Relaxed structures from a DFT study of a Si dangling bond (backed by two Si and one Ge, a centre of the Pb family) near the interface of SiO2 on Si0.5Ge0.5(001) strained to Si

They can include metastable forms and reference structures, such as a clean host or a free molecule. Learned potentials proposed many of the starting structures, and made any amorphous part.

A reaction's end (Ge44H8NO69Si89, net moment 1 μB), relaxed in r2SCAN:
211
Lattice="10.8886 0 0 0 10.8886 0 0.5626 0.159 30.5215" pbc="T T T"
O 2.863 8.154 0.142
O 8.377 2.661 0.261
Si 4.397 4.139 0.646
Si 1.694 7.08 0.604
Si 3.935 9.314 0.64
Si 1.317 1.235 0.721
Si 7.283 1.535 0.777
Si 7.497 7.343 0.774
Si 9.135 9.094 0.763
Si 9.444 3.775 0.857
Si 2.799 5.388 1.881
Si 8.308 5.489 2.007
Ge 0.137 8.225 1.977
Ge 5.617 8.224 1.957
Si 2.81 10.872 2.013
Ge 5.718 2.79 2.061
Si 8.277 10.814 2.131
Ge 0.102 2.626 2.189
Ge 4.2 6.76 3.321
Ge 4.213 1.382 3.373
Si 1.53 4.078 3.407
Ge 9.707 6.787 3.441
Si 1.487 9.549 3.441
Si 7.017 4.155 3.485
Si 6.875 9.549 3.497
Ge 9.615 1.259 3.575
Si 2.884 2.762 4.8
Ge 5.553 5.428 4.844
Si 2.871 8.172 4.755
Si 8.302 8.189 4.805
Si 8.316 2.762 4.869
Ge 0.167 5.391 4.863
Ge 0.144 10.803 4.942
Ge 5.527 10.892 4.883
Ge 1.546 1.38 6.237
Si 4.188 4.08 6.248
Ge 1.563 6.813 6.226
Ge 6.972 6.82 6.235
Si 4.149 9.505 6.231
Ge 6.958 1.391 6.259
Si 9.66 4.064 6.272
Si 9.606 9.481 6.283
Si 2.863 5.417 7.648
Si 8.295 5.404 7.629
Ge 5.573 8.21 7.642
Si 2.835 10.849 7.636
Si 8.284 10.861 7.649
Ge 0.157 2.743 7.675
Ge 5.579 2.772 7.667
Ge 0.143 8.169 7.652
Ge 4.173 1.356 9.028
Ge 9.639 6.767 9.044
Ge 9.625 1.348 9.073
Si 1.544 4.082 9.065
Si 6.981 4.094 9.069
Ge 4.194 6.805 9.068
Si 1.508 9.528 9.055
Si 6.947 9.547 9.06
Si 8.294 8.177 10.405
Ge 5.549 10.884 10.448
Si 2.885 2.753 10.457
Si 8.3 2.756 10.477
Ge 5.599 5.417 10.477
Ge 11.03 5.383 10.462
Si 2.85 8.212 10.454
Ge 11.021 10.842 10.481
Ge 1.543 6.779 11.849
Si 9.593 9.487 11.825
Ge 1.558 1.36 11.857
Ge 6.911 1.399 11.877
Si 4.213 4.08 11.876
Si 9.651 4.072 11.885
Ge 7 6.816 11.874
Si 4.156 9.576 11.852
Ge 10.963 8.127 13.207
Ge 5.575 8.257 13.2
Si 8.221 10.809 13.175
Ge 11.065 2.74 13.257
Si 2.906 5.419 13.258
Si 8.331 5.416 13.285
Si 2.858 10.886 13.318
Ge 5.56 2.802 13.374
Ge 9.597 1.263 14.503
Si 1.578 4.092 14.649
Ge 4.258 6.869 14.644
Si 1.449 9.464 14.559
Si 7.011 4.157 14.748
Si 6.918 9.539 14.668
Ge 4.148 1.409 14.822
Ge 9.632 6.792 14.751
Si 10.899 10.71 15.852
Si 8.366 2.671 15.967
Si 2.774 8.197 15.988
Ge 11.133 5.42 16.085
Ge 5.809 5.709 16.124
Si 8.261 8.237 16.078
Si 3.014 3.026 16.197
Ge 5.645 10.922 16.157
O 1.042 0.856 16.62
Si 10.058 3.657 17.231
Si 4.1 9.539 17.327
Si 7.336 1.17 17.431
Si 4.226 4.612 17.364
Si 1.834 6.586 17.412
Si 9.423 9.742 17.37
Si 0.753 2.038 17.694
O 2.3 2.596 17.701
Ge 6.987 7.137 17.772
O 3.07 5.643 17.946
O 8.415 10.926 17.949
H 2.939 0.767 17.997
N 3.134 10.754 18.454
O 5.007 3.953 18.641
H 9.668 4.003 18.611
O 6.797 1.987 18.744
O 1.127 7.223 18.741
O 10.002 8.954 18.704
H 2.229 10.393 18.759
Si 5.415 8.496 18.906
O 11.229 1.243 19.055
H 3.668 10.979 19.299
Si 6.322 3.393 19.39
O 7.556 4.452 19.44
O 9.614 6.394 19.495
Si 10.638 7.66 19.456
Si 8.029 6.003 19.668
O 5.923 9.843 19.742
O 4.797 7.507 20.07
Si 10.917 1.256 20.639
O 5.847 3.1 20.894
O 11.05 8.136 20.95
O 9.332 1.193 21.004
O 4.643 0.775 21.249
O 0.669 2.61 21.204
Si 5.661 10.397 21.248
O 0.705 10.773 21.217
O 7.752 6.307 21.255
O 3.255 2.946 21.516
Si 4.719 2.334 21.746
Si 4.591 7.655 21.675
O 1.605 4.971 21.913
Si 10.934 9.443 21.892
O 7.042 10.916 21.863
O 3.059 7.271 22.01
Si 8.603 0.269 22.132
Si 1.79 3.354 22.09
O 4.951 9.194 22.075
O 9.354 9.724 22.134
O 5.544 6.669 22.513
Si 7.04 6.09 22.702
Si 2.339 6.08 22.838
O 6.994 4.527 23.149
O 5.218 2.493 23.277
O 0.789 9.184 23.291
O 8.755 0.972 23.566
O 1.543 2.831 23.593
O 3.478 5.246 23.629
O 1.344 6.71 23.934
O 7.747 6.94 23.882
Si 6.209 3.478 24.116
H 1.976 3.25 24.345
Si 0.678 8.081 24.47
O 10.034 7.768 24.785
Si 8.107 1.199 25.025
O 7.209 2.544 24.969
O 5.337 4.342 25.169
Si 3.924 5.113 25.169
Si 8.605 7.209 25.231
O 7.212 10.784 25.427
O 2.746 4.204 25.822
O 4.056 6.568 25.839
O 1.396 8.637 25.783
O 9.338 1.436 26.04
O 8.758 5.803 26.033
O 7.956 8.345 26.192
O 5.442 8.829 26.215
Si 6.891 9.545 26.437
H 2.847 10.612 26.403
O 0.78 2.673 26.681
Si 4.556 7.661 26.931
Si 2.161 9.442 26.961
Si 2.055 3.556 27.137
Si 10.176 2.228 27.17
O 9.381 3.606 27.507
Si 8.999 5.187 27.515
O 3.262 8.396 27.571
O 3.157 2.615 27.843
O 5.316 4.164 27.927
O 6.929 10.172 27.933
O 5.433 6.843 28.028
O 1.651 4.768 28.111
O 1.093 9.943 28.069
O 10.217 6.033 28.2
O 5.416 1.459 28.258
O 7.628 5.363 28.344
O 10.363 1.178 28.392
Si 4.603 2.828 28.533
Si 6.043 5.456 28.613
Si 6.177 0.233 29.012
Si 0.605 5.532 29.077
Si 11.027 10.754 29.097
O 9.914 9.74 29.702
O 1.423 6.727 29.791
O 5.106 10.216 29.825
H 7.756 7.28 29.864
O 7.266 0.912 29.984
O 4.446 3.132 30.115
O 10.918 4.468 30.134
H 2.444 2.292 30.236
O 5.766 5.387 30.213
O 0.966 0.321 30.4

A reaction's end (Ge44H8NO69Si89, net moment 1 μB), relaxed in r2SCAN:
211
Lattice="10.8886 0 0 0 10.8886 0 0.5626 0.159 30.5215" pbc="T T T"
O 2.869 8.152 0.149
O 8.38 2.66 0.264
Si 4.402 4.134 0.64
Si 1.698 7.076 0.601
Si 3.94 9.313 0.639
Si 1.319 1.232 0.717
Si 7.287 1.532 0.773
Si 7.503 7.34 0.77
Si 9.143 9.092 0.758
Si 9.448 3.773 0.856
Si 2.805 5.385 1.879
Si 8.313 5.488 2.008
Ge 0.143 8.222 1.976
Ge 5.624 8.222 1.954
Si 2.814 10.872 2.014
Ge 5.724 2.789 2.06
Si 8.283 10.812 2.128
Ge 0.107 2.622 2.189
Ge 4.207 6.758 3.317
Ge 4.219 1.382 3.371
Si 1.535 4.076 3.405
Ge 9.714 6.785 3.44
Si 1.492 9.548 3.441
Si 7.021 4.153 3.484
Si 6.881 9.547 3.494
Ge 9.62 1.257 3.572
Si 2.89 2.761 4.8
Ge 5.558 5.429 4.843
Si 2.878 8.171 4.753
Si 8.309 8.187 4.805
Si 8.322 2.76 4.867
Ge 0.174 5.391 4.861
Ge 0.147 10.804 4.942
Ge 5.534 10.893 4.881
Ge 1.549 1.381 6.236
Si 4.194 4.082 6.248
Ge 1.57 6.814 6.224
Ge 6.976 6.821 6.233
Si 4.157 9.507 6.229
Ge 6.963 1.391 6.259
Si 9.665 4.065 6.268
Si 9.612 9.481 6.284
Si 8.302 5.407 7.63
Ge 5.58 8.211 7.644
Si 2.841 10.854 7.636
Ge 0.161 2.744 7.677
Ge 5.585 2.771 7.668
Si 2.87 5.422 7.654
Ge 0.151 8.167 7.652
Si 8.29 10.864 7.655
Ge 4.178 1.36 9.027
Ge 9.649 6.767 9.043
Ge 9.634 1.35 9.075
Si 1.546 4.085 9.067
Si 6.984 4.095 9.069
Ge 4.206 6.808 9.07
Si 1.513 9.529 9.054
Si 6.949 9.549 9.065
Si 8.302 8.172 10.407
Si 2.885 2.75 10.459
Si 8.303 2.755 10.482
Ge 5.604 5.417 10.483
Ge 11.034 5.389 10.468
Si 2.859 8.213 10.459
Ge 11.029 10.848 10.482
Ge 5.549 10.893 10.457
Si 9.603 9.489 11.822
Ge 1.562 1.36 11.867
Ge 6.905 1.406 11.884
Si 4.218 4.076 11.882
Si 9.661 4.07 11.89
Ge 1.544 6.791 11.856
Ge 7.005 6.817 11.877
Si 4.169 9.575 11.871
Ge 10.971 8.137 13.22
Ge 5.589 8.25 13.211
Si 8.217 10.807 13.172
Ge 11.068 2.734 13.271
Si 2.914 5.429 13.268
Si 8.34 5.418 13.293
Si 2.868 10.895 13.339
Ge 5.546 2.789 13.39
Ge 9.586 1.262 14.5
Ge 4.27 6.869 14.649
Si 1.461 9.464 14.585
Si 1.593 4.084 14.654
Si 7.005 4.152 14.742
Ge 9.65 6.791 14.749
Si 6.924 9.541 14.677
Ge 4.169 1.385 14.861
Si 10.906 10.74 15.862
Si 8.347 2.662 15.968
Si 2.805 8.187 16.005
Ge 11.136 5.409 16.082
Ge 5.817 5.709 16.132
Si 8.277 8.229 16.078
Si 3.007 3.003 16.231
Ge 5.617 10.854 16.2
O 1.015 0.936 16.591
Si 10.027 3.671 17.224
Si 7.308 1.154 17.429
Si 4.235 4.597 17.369
Si 1.835 6.581 17.41
Si 4.016 9.555 17.439
Si 9.436 9.745 17.376
Si 0.733 2.079 17.715
O 2.241 2.701 17.713
Ge 6.996 7.147 17.777
O 3.075 5.635 17.921
O 8.413 10.923 17.924
H 2.092 10.828 18.078
N 2.988 10.525 18.425
O 5.018 3.958 18.647
H 9.611 4.064 18.58
O 6.804 1.992 18.74
O 1.111 7.18 18.735
O 10.007 8.947 18.695
Si 5.406 8.49 18.923
O 11.175 1.261 19.043
H 3.374 0.304 19.077
Si 6.323 3.388 19.404
O 7.55 4.455 19.457
O 9.61 6.403 19.512
Si 10.647 7.661 19.464
Si 8.029 6.006 19.678
O 5.958 9.822 19.752
O 4.894 7.446 20.091
H 2.818 9.296 20.135
Si 10.899 1.267 20.636
O 5.842 3.093 20.902
O 9.312 1.206 21.004
O 11.053 8.146 20.951
O 0.657 2.629 21.181
Si 5.651 10.39 21.244
O 0.683 10.807 21.244
O 4.644 0.77 21.277
O 7.742 6.315 21.261
O 3.251 2.943 21.533
Si 4.611 7.646 21.68
Si 4.714 2.323 21.756
O 1.602 4.972 21.909
Si 10.937 9.458 21.887
O 7.033 10.917 21.869
O 3.079 7.248 22.003
Si 8.593 0.265 22.127
Si 1.779 3.353 22.081
O 4.979 9.177 22.088
O 9.351 9.724 22.129
O 5.544 6.662 22.557
Si 7.042 6.09 22.711
Si 2.347 6.073 22.831
O 7.013 4.525 23.157
O 5.217 2.503 23.288
O 0.783 9.189 23.292
O 8.758 0.964 23.567
O 1.507 2.835 23.584
O 3.472 5.226 23.632
O 1.359 6.713 23.93
O 7.767 6.937 23.887
Si 6.217 3.479 24.118
H 1.968 3.237 24.328
Si 0.69 8.082 24.463
O 10.054 7.758 24.808
Si 8.11 1.196 25.021
O 7.213 2.541 24.976
O 5.352 4.35 25.175
Si 3.932 5.107 25.166
Si 8.62 7.205 25.233
O 7.217 10.781 25.436
O 2.762 4.194 25.832
O 4.054 6.563 25.841
O 1.414 8.64 25.777
O 9.34 1.43 26.044
O 8.762 5.798 26.04
O 7.967 8.34 26.199
O 5.451 8.822 26.216
Si 6.9 9.537 26.434
H 2.862 10.616 26.413
O 0.787 2.666 26.682
Si 4.561 7.655 26.926
Si 2.174 9.44 26.956
Si 2.062 3.548 27.136
Si 10.181 2.222 27.166
O 9.391 3.601 27.518
Si 9.003 5.18 27.517
O 3.273 8.395 27.575
O 3.157 2.605 27.855
O 5.319 4.155 27.931
O 6.934 10.159 27.938
O 5.437 6.836 28.027
O 1.655 4.759 28.115
O 1.105 9.936 28.071
O 10.217 6.028 28.211
O 5.422 1.453 28.259
O 10.371 1.175 28.394
O 7.633 5.353 28.354
Si 4.606 2.82 28.532
Si 6.048 5.45 28.609
Si 6.184 0.225 29.008
Si 0.611 5.526 29.075
Si 11.037 10.75 29.09
O 9.923 9.736 29.701
O 1.428 6.722 29.793
O 5.111 10.216 29.83
H 7.763 7.273 29.861
O 7.27 0.904 29.986
O 4.455 3.121 30.119
O 10.931 4.468 30.145
H 2.446 2.296 30.239
O 5.768 5.384 30.213
O 0.972 0.315 30.402

A reaction's end (Ge44H8NO69Si89, net moment 1 μB), relaxed in r2SCAN:
211
Lattice="10.8886 0 0 0 10.8886 0 0.5626 0.159 30.5215" pbc="T T T"
O 2.863 8.154 0.141
O 8.376 2.661 0.261
Si 4.397 4.138 0.645
Si 1.693 7.08 0.604
Si 3.934 9.314 0.639
Si 1.317 1.235 0.721
Si 7.283 1.535 0.777
Si 7.496 7.344 0.773
Si 9.136 9.094 0.762
Si 9.443 3.775 0.856
Si 2.799 5.388 1.88
Si 8.308 5.489 2.007
Ge 0.138 8.225 1.977
Ge 5.617 8.224 1.956
Si 2.81 10.873 2.013
Ge 5.718 2.791 2.061
Si 8.277 10.814 2.131
Ge 0.102 2.625 2.189
Ge 4.2 6.76 3.321
Ge 4.213 1.383 3.373
Si 1.53 4.079 3.407
Ge 9.707 6.787 3.44
Si 1.488 9.55 3.441
Si 7.016 4.155 3.484
Si 6.875 9.549 3.497
Ge 9.615 1.26 3.575
Si 2.884 2.763 4.8
Ge 5.553 5.429 4.844
Si 2.871 8.173 4.755
Si 8.302 8.19 4.805
Si 8.316 2.763 4.869
Ge 0.167 5.392 4.863
Ge 0.144 10.804 4.942
Ge 5.527 10.893 4.883
Ge 1.546 1.381 6.237
Si 4.188 4.081 6.247
Ge 1.563 6.814 6.227
Ge 6.972 6.821 6.234
Si 4.149 9.506 6.231
Ge 6.958 1.392 6.26
Si 9.66 4.065 6.271
Si 9.606 9.482 6.283
Si 2.863 5.418 7.648
Si 8.295 5.406 7.628
Ge 5.573 8.212 7.642
Si 2.836 10.85 7.636
Si 8.285 10.863 7.649
Ge 0.157 2.744 7.675
Ge 5.579 2.774 7.667
Ge 0.143 8.171 7.652
Ge 4.172 1.357 9.028
Ge 9.639 6.769 9.044
Ge 9.625 1.35 9.073
Si 1.544 4.084 9.065
Si 6.981 4.095 9.068
Ge 4.194 6.807 9.068
Si 1.508 9.529 9.055
Si 6.947 9.549 9.06
Si 8.294 8.179 10.405
Ge 5.55 10.886 10.448
Si 2.885 2.754 10.457
Si 8.3 2.758 10.476
Ge 5.6 5.419 10.477
Ge 11.031 5.385 10.462
Si 2.85 8.214 10.454
Ge 11.021 10.844 10.481
Ge 1.543 6.781 11.849
Si 9.594 9.488 11.825
Ge 1.558 1.362 11.857
Ge 6.911 1.401 11.877
Si 4.214 4.082 11.876
Si 9.652 4.073 11.885
Ge 7 6.818 11.875
Si 4.156 9.578 11.852
Ge 10.964 8.129 13.207
Ge 5.574 8.259 13.201
Si 8.222 10.81 13.175
Ge 11.064 2.742 13.258
Si 2.907 5.421 13.258
Si 8.332 5.418 13.285
Si 2.859 10.888 13.318
Ge 5.56 2.804 13.374
Ge 9.596 1.264 14.504
Si 1.579 4.094 14.649
Ge 4.258 6.871 14.644
Si 1.45 9.466 14.559
Si 7.012 4.159 14.748
Si 6.919 9.541 14.668
Ge 4.148 1.41 14.822
Ge 9.633 6.793 14.751
Si 10.9 10.712 15.852
Si 8.366 2.673 15.969
Si 2.774 8.199 15.99
Ge 11.133 5.421 16.085
Ge 5.81 5.712 16.122
Si 8.262 8.239 16.078
Si 3.015 3.028 16.195
Ge 5.645 10.924 16.158
O 1.043 0.858 16.619
Si 10.059 3.659 17.232
Si 4.102 9.539 17.329
Si 7.337 1.171 17.433
Si 4.227 4.613 17.362
Si 1.835 6.586 17.412
Si 9.424 9.743 17.37
Si 0.754 2.04 17.694
O 2.301 2.599 17.7
Ge 6.989 7.136 17.772
O 3.071 5.643 17.945
O 8.416 10.926 17.95
H 2.942 0.765 17.999
N 3.135 10.753 18.457
O 5.009 3.95 18.636
H 9.669 4.005 18.611
O 6.799 1.985 18.749
O 1.128 7.221 18.742
O 10.003 8.954 18.703
H 2.228 10.394 18.759
Si 5.419 8.495 18.906
O 11.233 1.246 19.057
H 3.665 10.98 19.304
Si 6.322 3.393 19.39
O 7.556 4.451 19.441
O 9.615 6.394 19.496
Si 10.64 7.66 19.456
Si 8.03 6.003 19.668
O 5.931 9.84 19.743
O 4.8 7.506 20.069
Si 10.916 1.256 20.639
O 5.842 3.105 20.893
O 11.052 8.136 20.949
O 9.33 1.191 21.002
O 4.646 0.775 21.242
O 0.663 2.61 21.209
Si 5.662 10.396 21.247
O 0.705 10.774 21.218
O 7.752 6.307 21.255
O 3.25 2.939 21.52
Si 4.717 2.333 21.744
Si 4.591 7.655 21.674
O 1.606 4.971 21.911
Si 10.934 9.442 21.891
O 7.041 10.915 21.867
O 3.06 7.27 22.008
Si 8.603 0.267 22.132
Si 1.786 3.353 22.093
O 4.949 9.195 22.073
O 9.354 9.722 22.134
O 5.545 6.671 22.514
Si 7.039 6.089 22.702
Si 2.34 6.079 22.837
O 6.992 4.527 23.148
O 5.22 2.489 23.275
O 0.788 9.183 23.291
O 8.759 0.97 23.565
O 1.536 2.836 23.596
O 3.478 5.245 23.628
O 1.345 6.708 23.932
O 7.748 6.939 23.882
Si 6.208 3.475 24.115
H 1.969 3.256 24.348
Si 0.678 8.079 24.469
O 10.035 7.764 24.785
Si 8.11 1.197 25.024
O 7.211 2.543 24.966
O 5.336 4.337 25.168
Si 3.925 5.111 25.168
Si 8.606 7.207 25.231
O 7.214 10.783 25.426
O 2.744 4.206 25.822
O 4.059 6.567 25.838
O 1.397 8.635 25.782
O 9.339 1.434 26.04
O 8.757 5.801 26.033
O 7.958 8.345 26.191
O 5.444 8.828 26.213
Si 6.892 9.544 26.436
H 2.848 10.61 26.402
O 0.781 2.673 26.68
Si 4.558 7.66 26.93
Si 2.162 9.44 26.96
Si 2.055 3.556 27.137
Si 10.177 2.227 27.169
O 9.382 3.605 27.507
Si 8.999 5.185 27.516
O 3.263 8.394 27.57
O 3.158 2.615 27.841
O 5.317 4.163 27.925
O 6.929 10.171 27.932
O 5.435 6.842 28.026
O 1.652 4.767 28.112
O 1.094 9.941 28.068
O 10.218 6.032 28.198
O 5.417 1.458 28.256
O 7.629 5.361 28.346
O 10.365 1.177 28.392
Si 4.604 2.828 28.531
Si 6.044 5.455 28.613
Si 6.177 0.232 29.012
Si 0.605 5.531 29.077
Si 11.029 10.754 29.096
O 9.915 9.74 29.702
O 1.422 6.727 29.792
O 5.106 10.215 29.824
H 7.755 7.281 29.863
O 7.265 0.911 29.984
O 4.448 3.131 30.114
O 10.917 4.468 30.134
H 2.444 2.294 30.238
O 5.765 5.387 30.213
O 0.969 0.321 30.398

A reaction's end (Ge44H8NO69Si89, net moment 1 μB), relaxed in r2SCAN:
211
Lattice="10.8886 0 0 0 10.8886 0 0.5626 0.159 30.5215" pbc="T T T"
O 2.866 8.146 0.148
O 8.378 2.655 0.262
Si 4.399 4.128 0.642
Si 1.696 7.071 0.602
Si 3.936 9.309 0.637
Si 1.317 1.225 0.716
Si 7.284 1.528 0.774
Si 7.5 7.334 0.766
Si 9.139 9.086 0.755
Si 9.448 3.767 0.853
Si 2.802 5.379 1.878
Ge 5.621 8.216 1.949
Si 8.311 5.482 2.002
Ge 0.139 8.217 1.973
Si 2.812 10.866 2.011
Ge 5.721 2.783 2.059
Si 8.28 10.805 2.124
Ge 0.106 2.617 2.187
Ge 4.206 6.752 3.312
Ge 4.217 1.374 3.368
Si 1.532 4.07 3.403
Ge 9.711 6.778 3.435
Si 1.49 9.542 3.436
Si 7.019 4.147 3.479
Si 6.879 9.539 3.49
Ge 9.618 1.25 3.567
Si 2.876 8.164 4.746
Si 2.887 2.752 4.794
Ge 5.556 5.422 4.837
Si 8.305 8.178 4.8
Si 8.32 2.752 4.86
Ge 0.17 5.383 4.857
Ge 0.146 10.797 4.936
Ge 5.531 10.884 4.876
Ge 1.545 1.375 6.23
Si 4.193 4.072 6.239
Ge 1.567 6.807 6.216
Ge 6.973 6.812 6.229
Si 4.154 9.497 6.223
Ge 6.96 1.384 6.251
Si 9.66 4.057 6.263
Si 9.612 9.472 6.275
Si 2.866 5.41 7.639
Si 8.298 5.397 7.627
Ge 0.147 8.157 7.645
Ge 5.576 8.2 7.638
Si 2.837 10.845 7.626
Si 8.29 10.855 7.641
Ge 0.155 2.737 7.671
Ge 5.583 2.764 7.66
Ge 4.175 1.351 9.013
Ge 9.647 6.757 9.038
Si 1.51 9.52 9.043
Si 6.954 9.537 9.049
Ge 9.626 1.342 9.066
Si 1.539 4.083 9.056
Si 6.981 4.084 9.067
Ge 4.202 6.788 9.058
Si 2.881 2.746 10.438
Si 2.852 8.192 10.44
Si 8.3 8.162 10.401
Ge 5.554 10.882 10.431
Si 8.297 2.744 10.48
Ge 5.603 5.406 10.482
Ge 11.03 5.382 10.467
Ge 11.021 10.837 10.467
Ge 1.555 1.358 11.836
Si 4.182 9.55 11.825
Si 9.6 9.482 11.815
Ge 6.89 1.391 11.879
Si 4.203 4.065 11.874
Si 9.657 4.058 11.889
Ge 1.533 6.792 11.856
Ge 7.004 6.808 11.875
Ge 10.967 8.145 13.227
Ge 5.59 8.247 13.205
Si 8.211 10.798 13.161
Ge 11.07 2.72 13.264
Si 2.911 5.428 13.257
Si 8.33 5.402 13.292
Si 2.87 10.867 13.258
Ge 5.524 2.771 13.384
Ge 9.579 1.251 14.487
Si 1.591 4.086 14.639
Ge 4.269 6.863 14.639
Si 1.477 9.482 14.571
Si 6.989 4.135 14.743
Ge 9.644 6.787 14.743
Si 6.93 9.533 14.676
Ge 4.051 1.255 14.998
H 2.954 0.453 15.892
Si 10.897 10.736 15.858
Si 8.351 2.66 15.957
Si 2.821 8.196 15.99
Ge 11.147 5.422 16.068
Ge 5.817 5.708 16.128
Si 8.273 8.22 16.081
Ge 5.662 10.816 16.245
Si 2.992 3.056 16.251
O 0.914 0.976 16.625
Si 10.002 3.713 17.213
Si 7.334 1.158 17.434
Si 4.238 4.626 17.388
Si 1.842 6.601 17.402
Si 9.436 9.736 17.372
Si 4.003 9.543 17.471
Si 0.689 2.124 17.742
O 2.206 2.73 17.709
Ge 6.993 7.14 17.781
O 3.086 5.67 17.939
O 8.449 10.939 17.933
H 2.133 10.899 18.05
H 9.548 4.138 18.542
N 2.925 10.433 18.461
O 6.819 2.005 18.736
O 5.025 3.977 18.658
O 1.105 7.185 18.727
O 9.999 8.945 18.697
Si 5.404 8.482 18.936
O 11.159 1.312 19.079
H 3.243 10.916 19.289
Si 6.326 3.391 19.412
O 7.549 4.459 19.491
O 9.609 6.411 19.534
Si 10.649 7.667 19.465
Si 8.028 6.012 19.692
O 5.97 9.806 19.774
O 4.862 7.454 20.108
Si 10.884 1.28 20.665
O 5.833 3.078 20.903
O 11.073 8.156 20.946
O 9.297 1.203 21.027
O 0.631 2.634 21.24
O 0.68 10.812 21.249
O 4.636 0.76 21.282
O 7.731 6.336 21.27
Si 5.65 10.385 21.259
O 3.238 2.934 21.538
Si 4.602 7.643 21.698
Si 4.703 2.316 21.758
O 1.6 4.973 21.924
Si 10.935 9.46 21.889
O 7.024 10.907 21.903
O 3.065 7.259 22.014
Si 8.587 0.254 22.145
Si 1.776 3.355 22.109
O 4.943 9.183 22.092
O 9.347 9.713 22.127
O 5.538 6.668 22.576
Si 7.038 6.094 22.72
Si 2.338 6.079 22.844
O 7.006 4.525 23.154
O 5.208 2.502 23.288
O 0.781 9.192 23.294
O 8.766 0.942 23.587
O 1.529 2.845 23.618
O 3.469 5.237 23.641
O 1.348 6.715 23.941
O 7.765 6.936 23.897
Si 6.212 3.477 24.115
H 1.997 3.25 24.355
Si 0.685 8.09 24.469
O 10.048 7.773 24.816
Si 8.105 1.191 25.032
O 7.211 2.538 24.968
O 5.351 4.349 25.175
Si 3.932 5.107 25.172
Si 8.618 7.208 25.242
O 7.205 10.781 25.445
O 2.764 4.189 25.835
O 1.414 8.649 25.779
O 4.051 6.56 25.853
O 8.768 5.8 26.045
O 9.328 1.429 26.061
O 7.96 8.338 26.208
O 5.444 8.82 26.223
Si 6.892 9.535 26.442
H 2.867 10.618 26.422
O 0.781 2.664 26.686
Si 4.556 7.654 26.936
Si 2.174 9.445 26.962
Si 2.057 3.546 27.138
Si 10.176 2.222 27.175
O 9.389 3.603 27.525
Si 9 5.181 27.523
O 3.266 8.394 27.582
O 3.149 2.603 27.86
O 5.31 4.156 27.933
O 6.929 10.155 27.945
O 5.431 6.837 28.038
O 1.649 4.762 28.109
O 1.102 9.941 28.072
O 10.21 6.03 28.221
O 5.417 1.452 28.258
O 10.37 1.178 28.405
O 7.626 5.352 28.352
Si 4.601 2.818 28.534
Si 6.041 5.448 28.613
Si 6.177 0.225 29.01
Si 0.608 5.523 29.077
Si 11.033 10.749 29.095
O 9.918 9.731 29.699
O 1.427 6.718 29.794
O 5.102 10.216 29.829
H 7.76 7.268 29.856
O 7.264 0.904 29.987
O 4.45 3.116 30.121
O 10.934 4.458 30.143
H 2.442 2.282 30.231
O 5.767 5.377 30.217
O 0.965 0.305 30.41
